Computed values

Crystal & Symmetry & System & Functional & Remark & Result \\
\hline
tetragonal Y$_{5}$Ni$_{2}$Bi & I4/mcm & relaxed using the r2SCAN functional & r2SCAN + Boltzmann transport with a constant mean free path & this method missed its lab check; the bands' parts of the mean Hall coefficient nearly cancel, so unequal scattering could change even its sign & ordinary weak-field Hall coefficient at 295 K (negative if electron-like) (field along a) 4.71 ×10⁻¹⁰ m³/C; ordinary weak-field Hall coefficient at 295 K (negative if electron-like) (field along c) -5.85 ×10⁻¹⁰ m³/C; ordinary weak-field Hall coefficient at 295 K (negative if electron-like) (averaged over directions) 1.19 ×10⁻¹⁰ m³/C \\
1T-platinum ditelluride & - & relaxed using the r2SCAN functional & HSE06 + Boltzmann transport with a constant relaxation time & the same calculation in r2SCAN missed its lab check on Hall coefficients for a constant mean free path; without dispersion, so weakly bound layers or chains may lie too far apart & ordinary weak-field Hall coefficient at 295 K (negative if electron-like) (field along a) -7.20 ×10⁻¹⁰ m³/C; ordinary weak-field Hall coefficient at 295 K (negative if electron-like) (field along c) -7.93 ×10⁻¹⁰ m³/C; ordinary weak-field Hall coefficient at 295 K (negative if electron-like) (averaged over directions) -7.44 ×10⁻¹⁰ m³/C \\
tetragonal lanthanum aluminum germanide & I4$_{1}$md & relaxed using the r2SCAN functional & HSE06 + Boltzmann transport with a constant relaxation time & the same calculation in r2SCAN missed its lab check on Hall coefficients for a constant mean free path; its Fermi surface is small, so slight doping could change this greatly; this method found a gap on its coarse mesh, which may be false & ordinary weak-field Hall coefficient at 295 K (negative if electron-like) (field along a) -80.0 ×10⁻¹⁰ m³/C; ordinary weak-field Hall coefficient at 295 K (negative if electron-like) (field along c) 157 ×10⁻¹⁰ m³/C; ordinary weak-field Hall coefficient at 295 K (negative if electron-like) (averaged over directions) -1.12 ×10⁻¹⁰ m³/C \\
monoclinic BaZn$_{2}$ & C2/c & r²SCAN geometry, cell setting with c < b < a & HSE06 + Boltzmann transport with a constant relaxation time & the same calculation in r2SCAN missed its lab check on Hall coefficients for a constant mean free path; in the main functional it relaxed into a higher symmetry; the mean Hall coefficient's sign depends on the scattering that is assumed & ordinary weak-field Hall coefficient at 295 K (negative if electron-like) (averaged over directions) -0.272 ×10⁻¹⁰ m³/C \\
NiRhAs & P4/nmm & r2SCAN structure & PBEsol + Boltzmann transport with a constant mean free path & the same calculation in r2SCAN missed its lab check & ordinary weak-field Hall coefficient at 295 K (negative if electron-like) (field along a) -3.99 ×10⁻¹⁰ m³/C; ordinary weak-field Hall coefficient at 295 K (negative if electron-like) (field along c) 1.04 ×10⁻¹⁰ m³/C; ordinary weak-field Hall coefficient at 295 K (negative if electron-like) (averaged over directions) -2.31 ×10⁻¹⁰ m³/C \\
LaCuPb & P63/mmc & r2SCAN structure & PBEsol + Boltzmann transport with a constant mean free path & the same calculation in r2SCAN missed its lab check; the mean Hall coefficient's sign depends on the scattering that is assumed; so anisotropic that a polycrystal's value can lie far from the mean & ordinary weak-field Hall coefficient at 295 K (negative if electron-like) (field along a) -5.95 ×10⁻¹⁰ m³/C; ordinary weak-field Hall coefficient at 295 K (negative if electron-like) (field along c) -0.082 ×10⁻¹⁰ m³/C; ordinary weak-field Hall coefficient at 295 K (negative if electron-like) (averaged over directions) -4.00 ×10⁻¹⁰ m³/C \\
LiBaGe2 & Pnma & r2SCAN structure, axes b < a < c & PBEsol + Boltzmann transport with a constant mean free path & the same calculation in r2SCAN missed its lab check; the mean Hall coefficient's sign depends on the scattering that is assumed; so anisotropic that a polycrystal's value can lie far from the mean & ordinary weak-field Hall coefficient at 295 K (negative if electron-like) (field along a) -5.32 ×10⁻¹⁰ m³/C; ordinary weak-field Hall coefficient at 295 K (negative if electron-like) (field along b) -16.3 ×10⁻¹⁰ m³/C; ordinary weak-field Hall coefficient at 295 K (negative if electron-like) (field along c) -0.658 ×10⁻¹⁰ m³/C; ordinary weak-field Hall coefficient at 295 K (negative if electron-like) (averaged over directions) -7.43 ×10⁻¹⁰ m³/C \\
B2 TiOs & Pm-3m & r2SCAN structure & r2SCAN + Boltzmann transport with a constant relaxation time & this method missed its lab check on Hall coefficients for a constant mean free path & ordinary weak-field Hall coefficient at 295 K (negative if electron-like) 6.06 ×10⁻¹⁰ m³/C \\
Lu2Ni12P7 & P-6 & r2SCAN structure & r2SCAN + spin-orbit coupling + Boltzmann transport with a constant mean free path & the same calculation in r2SCAN missed its lab check; a component's sign depends on the scattering that is assumed; so anisotropic that a polycrystal's value can lie far from the mean & ordinary weak-field Hall coefficient at 295 K (negative if electron-like) (field along a) -0.537 ×10⁻¹⁰ m³/C; ordinary weak-field Hall coefficient at 295 K (negative if electron-like) (field along c) 12.3 ×10⁻¹⁰ m³/C; ordinary weak-field Hall coefficient at 295 K (negative if electron-like) (averaged over directions) 3.74 ×10⁻¹⁰ m³/C \\
L21 ScAu$_{2}$In & - & relaxed using the r2SCAN functional & PBEsol + Boltzmann transport with a constant relaxation time & the same calculation in r2SCAN missed its lab check on Hall coefficients for a constant mean free path; the mean Hall coefficient's sign depends on the scattering that is assumed & ordinary weak-field Hall coefficient at 295 K (negative if electron-like) -0.095 ×10⁻¹⁰ m³/C \\
rhombohedral Lu$_{3}$Pt$_{4}$ & R$\bar{3}$ & relaxed using the r2SCAN functional & LAK + Boltzmann transport with a constant relaxation time & the same calculation in r2SCAN missed its lab check on Hall coefficients for a constant mean free path; the mean Hall coefficient's sign depends on the scattering that is assumed & ordinary weak-field Hall coefficient at 295 K (negative if electron-like) (field along a) -0.365 ×10⁻¹⁰ m³/C; ordinary weak-field Hall coefficient at 295 K (negative if electron-like) (field along c) -3.65 ×10⁻¹⁰ m³/C; ordinary weak-field Hall coefficient at 295 K (negative if electron-like) (averaged over directions) -1.46 ×10⁻¹⁰ m³/C \\
tetragonal SrPd$_{2}$Bi$_{2}$ & P4/nmm & relaxed using the r2SCAN functional & PBEsol + Boltzmann transport with a constant relaxation time & the same calculation in r2SCAN missed its lab check on Hall coefficients for a constant mean free path; without dispersion, so weakly bound layers or chains may lie too far apart; a component's sign depends on the scattering that is assumed; so anisotropic that a polycrystal's value can lie far from the mean & ordinary weak-field Hall coefficient at 295 K (negative if electron-like) (field along a) 5.80 ×10⁻¹⁰ m³/C; ordinary weak-field Hall coefficient at 295 K (negative if electron-like) (field along c) -0.865 ×10⁻¹⁰ m³/C; ordinary weak-field Hall coefficient at 295 K (negative if electron-like) (averaged over directions) 3.58 ×10⁻¹⁰ m³/C \\
tetragonal LaCo$_{2}$B$_{2}$ & I4/mmm & relaxed using the r2SCAN functional & r2SCAN + Boltzmann transport with a constant mean free path & this method missed its lab check & ordinary weak-field Hall coefficient at 295 K (negative if electron-like) (field along a) 0.587 ×10⁻¹⁰ m³/C; ordinary weak-field Hall coefficient at 295 K (negative if electron-like) (field along c) 5.42 ×10⁻¹⁰ m³/C; ordinary weak-field Hall coefficient at 295 K (negative if electron-like) (averaged over directions) 2.20 ×10⁻¹⁰ m³/C \\
LaZn2 & Imma & r2SCAN structure, axes a < c < b & r2SCAN + spin-orbit coupling + Boltzmann transport with a constant mean free path & the same calculation in r2SCAN missed its lab check & ordinary weak-field Hall coefficient at 295 K (negative if electron-like) (field along a) 0.059 ×10⁻¹⁰ m³/C; ordinary weak-field Hall coefficient at 295 K (negative if electron-like) (field along b) -2.19 ×10⁻¹⁰ m³/C; ordinary weak-field Hall coefficient at 295 K (negative if electron-like) (field along c) 4.71 ×10⁻¹⁰ m³/C; ordinary weak-field Hall coefficient at 295 K (negative if electron-like) (averaged over directions) 0.859 ×10⁻¹⁰ m³/C \\
orthorhombic LuNiAl$_{2}$ & Cmcm & r2SCAN-optimized geometry with lattice parameters a < c < b & LAK + Boltzmann transport with a constant mean free path & the same calculation in r2SCAN missed its lab check; a component's sign depends on the scattering that is assumed; so anisotropic that a polycrystal's value can lie far from the mean & ordinary weak-field Hall coefficient at 295 K (negative if electron-like) (field along a) 1.49 ×10⁻¹⁰ m³/C; ordinary weak-field Hall coefficient at 295 K (negative if electron-like) (field along b) 4.36 ×10⁻¹⁰ m³/C; ordinary weak-field Hall coefficient at 295 K (negative if electron-like) (field along c) 2.42 ×10⁻¹⁰ m³/C; ordinary weak-field Hall coefficient at 295 K (negative if electron-like) (averaged over directions) 2.76 ×10⁻¹⁰ m³/C \\
monoclinic niobium ditelluride & C2/m & r2SCAN-relaxed structure, b < c < a & LAK + Boltzmann transport with a constant mean free path & the same calculation in r2SCAN missed its lab check; without dispersion, so weakly bound layers or chains may lie too far apart; so anisotropic that a polycrystal's value can lie far from the mean & ordinary weak-field Hall coefficient at 295 K (negative if electron-like) (averaged over directions) 0.729 ×10⁻¹⁰ m³/C \\
hexagonal Ta$_{6}$Ga$_{5}$ & P6$_{3}$/mmc & relaxed using the r2SCAN functional & LAK + Boltzmann transport with a constant relaxation time & the same calculation in r2SCAN missed its lab check on Hall coefficients for a constant mean free path & ordinary weak-field Hall coefficient at 295 K (negative if electron-like) (field along a) 9.12 ×10⁻¹⁰ m³/C; ordinary weak-field Hall coefficient at 295 K (negative if electron-like) (field along c) 5.51 ×10⁻¹⁰ m³/C; ordinary weak-field Hall coefficient at 295 K (negative if electron-like) (averaged over directions) 7.92 ×10⁻¹⁰ m³/C \\
tetragonal SrNb$_{4}$O$_{6}$ & P4/mmm & relaxed using the r2SCAN functional & PBEsol + Boltzmann transport with a constant mean free path & the same calculation in r2SCAN missed its lab check; the mean Hall coefficient's sign depends on the scattering that is assumed; so anisotropic that a polycrystal's value can lie far from the mean; numerically unsure, as it hardly conducts in one direction & ordinary weak-field Hall coefficient at 295 K (negative if electron-like) (field along a) -0.174 ×10⁻¹⁰ m³/C; ordinary weak-field Hall coefficient at 295 K (negative if electron-like) (field along c) -2.49 ×10⁻¹⁰ m³/C; ordinary weak-field Hall coefficient at 295 K (negative if electron-like) (averaged over directions) -0.946 ×10⁻¹⁰ m³/C \\
NaCl-type silver fluoride & - & relaxed using the r2SCAN functional & PBEsol + Boltzmann transport with a constant relaxation time & the same calculation in r2SCAN missed its lab check on Hall coefficients for a constant mean free path; it has a gap, or nearly one, in some functional, so may be no metal; the lattice has imaginary phonons at 295 K in one or more functionals & ordinary weak-field Hall coefficient at 295 K (negative if electron-like) -55.9 ×10⁻¹⁰ m³/C \\
hexagonal Zr$_{5}$ZnSn$_{3}$ & P6$_{3}$/mcm & relaxed using the r2SCAN functional & HSE06 + Boltzmann transport with a constant relaxation time & the same calculation in r2SCAN missed its lab check on Hall coefficients for a constant mean free path; so anisotropic that a polycrystal's value can lie far from the mean & ordinary weak-field Hall coefficient at 295 K (negative if electron-like) (field along a) -2.49 ×10⁻¹⁰ m³/C; ordinary weak-field Hall coefficient at 295 K (negative if electron-like) (field along c) 10.1 ×10⁻¹⁰ m³/C; ordinary weak-field Hall coefficient at 295 K (negative if electron-like) (averaged over directions) 1.71 ×10⁻¹⁰ m³/C \\
monoclinic zirconium tritelluride & P2$_{1}$/m & r2SCAN cell and atomic positions, with c > a > b & LAK + Boltzmann transport with a constant mean free path & the same calculation in r2SCAN missed its lab check; without dispersion, so weakly bound layers or chains may lie too far apart; a component's sign depends on the scattering that is assumed; so anisotropic that a polycrystal's value can lie far from the mean; numerically unsure, as it hardly conducts in one direction & ordinary weak-field Hall coefficient at 295 K (negative if electron-like) (averaged over directions) -32.1 ×10⁻¹⁰ m³/C \\
orthorhombic LuRuB$_{4}$ & Pbam & r2SCAN-optimized geometry with lattice parameters c < a < b & PBEsol + Boltzmann transport with a constant mean free path & the same calculation in r2SCAN missed its lab check & ordinary weak-field Hall coefficient at 295 K (negative if electron-like) (field along a) -6.01 ×10⁻¹⁰ m³/C; ordinary weak-field Hall coefficient at 295 K (negative if electron-like) (field along b) -7.33 ×10⁻¹⁰ m³/C; ordinary weak-field Hall coefficient at 295 K (negative if electron-like) (field along c) -7.59 ×10⁻¹⁰ m³/C; ordinary weak-field Hall coefficient at 295 K (negative if electron-like) (averaged over directions) -6.98 ×10⁻¹⁰ m³/C \\
orthorhombic LuAu$_{3}$ & Pmmn & r2SCAN-optimized geometry with lattice parameters a < c < b & LAK + Boltzmann transport with a constant mean free path & the same calculation in r2SCAN missed its lab check; the mean Hall coefficient's sign depends on the scattering that is assumed & ordinary weak-field Hall coefficient at 295 K (negative if electron-like) (field along a) -0.173 ×10⁻¹⁰ m³/C; ordinary weak-field Hall coefficient at 295 K (negative if electron-like) (field along b) 0.210 ×10⁻¹⁰ m³/C; ordinary weak-field Hall coefficient at 295 K (negative if electron-like) (field along c) 2.66 ×10⁻¹⁰ m³/C; ordinary weak-field Hall coefficient at 295 K (negative if electron-like) (averaged over directions) 0.900 ×10⁻¹⁰ m³/C \\
hexagonal Zr$_{5}$CuSb$_{3}$ & P6$_{3}$/mcm & relaxed using the r2SCAN functional & r2SCAN + Boltzmann transport with a constant relaxation time & this method missed its lab check on Hall coefficients for a constant mean free path; so anisotropic that a polycrystal's value can lie far from the mean & ordinary weak-field Hall coefficient at 295 K (negative if electron-like) (field along a) 4.41 ×10⁻¹⁰ m³/C; ordinary weak-field Hall coefficient at 295 K (negative if electron-like) (field along c) -15.9 ×10⁻¹⁰ m³/C; ordinary weak-field Hall coefficient at 295 K (negative if electron-like) (averaged over directions) -2.35 ×10⁻¹⁰ m³/C \\
orthorhombic LaCuGe$_{2}$ & Cmcm & r2SCAN-optimized geometry with lattice parameters c < a < b & LAK + Boltzmann transport with a constant relaxation time & the same calculation in r2SCAN missed its lab check on Hall coefficients for a constant mean free path; the mean Hall coefficient's sign depends on the scattering that is assumed; so anisotropic that a polycrystal's value can lie far from the mean & ordinary weak-field Hall coefficient at 295 K (negative if electron-like) (field along a) 2.61 ×10⁻¹⁰ m³/C; ordinary weak-field Hall coefficient at 295 K (negative if electron-like) (field along b) 2.00 ×10⁻¹⁰ m³/C; ordinary weak-field Hall coefficient at 295 K (negative if electron-like) (field along c) -0.216 ×10⁻¹⁰ m³/C; ordinary weak-field Hall coefficient at 295 K (negative if electron-like) (averaged over directions) 1.47 ×10⁻¹⁰ m³/C \\
Hf2Pd2In & P4/mbm & r2SCAN structure & r2SCAN + Boltzmann transport with a constant mean free path & this method missed its lab check; so anisotropic that a polycrystal's value can lie far from the mean & ordinary weak-field Hall coefficient at 295 K (negative if electron-like) (field along a) 0.359 ×10⁻¹⁰ m³/C; ordinary weak-field Hall coefficient at 295 K (negative if electron-like) (field along c) 5.45 ×10⁻¹⁰ m³/C; ordinary weak-field Hall coefficient at 295 K (negative if electron-like) (averaged over directions) 2.06 ×10⁻¹⁰ m³/C \\
cubic strontium & Im$\bar{3}$m & - & PBEsol + Boltzmann transport with electron-phonon scattering & the same calculation in r2SCAN missed its lab check on Hall coefficients for a constant mean free path & ordinary weak-field Hall coefficient at 295 K (negative if electron-like) 25.8 ×10⁻¹⁰ m³/C; phonon-limited Hall mobility at 295 K 130 cm²/(V s) \\
beta-tungsten diphosphide & - & r2SCAN-optimized geometry with lattice parameters a < c < b & r2SCAN + Boltzmann transport with a constant relaxation time & this method missed its lab check on Hall coefficients for a constant mean free path; a component's sign depends on the scattering that is assumed; so anisotropic that a polycrystal's value can lie far from the mean & ordinary weak-field Hall coefficient at 295 K (negative if electron-like) (field along a) -18.3 ×10⁻¹⁰ m³/C; ordinary weak-field Hall coefficient at 295 K (negative if electron-like) (field along b) -10.2 ×10⁻¹⁰ m³/C; ordinary weak-field Hall coefficient at 295 K (negative if electron-like) (field along c) -28.7 ×10⁻¹⁰ m³/C; ordinary weak-field Hall coefficient at 295 K (negative if electron-like) (averaged over directions) -19.1 ×10⁻¹⁰ m³/C \\
hexagonal Zr$_{6}$PtSb$_{2}$ & P$\bar{6}$2m & relaxed using the r2SCAN functional & r2SCAN + Boltzmann transport with a constant relaxation time & this method missed its lab check on Hall coefficients for a constant mean free path; so anisotropic that a polycrystal's value can lie far from the mean & ordinary weak-field Hall coefficient at 295 K (negative if electron-like) (field along a) -0.394 ×10⁻¹⁰ m³/C; ordinary weak-field Hall coefficient at 295 K (negative if electron-like) (field along c) 19.0 ×10⁻¹⁰ m³/C; ordinary weak-field Hall coefficient at 295 K (negative if electron-like) (averaged over directions) 6.07 ×10⁻¹⁰ m³/C \\
L10 NbIr & - & relaxed using the r2SCAN functional & r2SCAN + spin-orbit coupling + Boltzmann transport with a constant relaxation time & the same calculation in r2SCAN missed its lab check on Hall coefficients for a constant mean free path; the lattice has imaginary phonons at 295 K in one or more functionals & ordinary weak-field Hall coefficient at 295 K (negative if electron-like) (field along a) 1.52 ×10⁻¹⁰ m³/C; ordinary weak-field Hall coefficient at 295 K (negative if electron-like) (field along c) 1.06 ×10⁻¹⁰ m³/C; ordinary weak-field Hall coefficient at 295 K (negative if electron-like) (averaged over directions) 1.37 ×10⁻¹⁰ m³/C \\
hexagonal LuNiAl & P$\bar{6}$2m & relaxed using the r2SCAN functional & PBEsol + Boltzmann transport with a constant mean free path & the same calculation in r2SCAN missed its lab check; a component's sign depends on the scattering that is assumed; so anisotropic that a polycrystal's value can lie far from the mean & ordinary weak-field Hall coefficient at 295 K (negative if electron-like) (field along a) 1.52 ×10⁻¹⁰ m³/C; ordinary weak-field Hall coefficient at 295 K (negative if electron-like) (field along c) 0.807 ×10⁻¹⁰ m³/C; ordinary weak-field Hall coefficient at 295 K (negative if electron-like) (averaged over directions) 1.28 ×10⁻¹⁰ m³/C \\
ScNiB4 & Pbam & r2SCAN structure, axes c < a < b & HSE06 + Boltzmann transport with a constant mean free path & the same calculation in r2SCAN missed its lab check; the mean Hall coefficient's sign depends on the scattering that is assumed; so anisotropic that a polycrystal's value can lie far from the mean & ordinary weak-field Hall coefficient at 295 K (negative if electron-like) (field along a) -4.22 ×10⁻¹⁰ m³/C; ordinary weak-field Hall coefficient at 295 K (negative if electron-like) (field along b) -4.04 ×10⁻¹⁰ m³/C; ordinary weak-field Hall coefficient at 295 K (negative if electron-like) (field along c) 1.35 ×10⁻¹⁰ m³/C; ordinary weak-field Hall coefficient at 295 K (negative if electron-like) (averaged over directions) -2.30 ×10⁻¹⁰ m³/C \\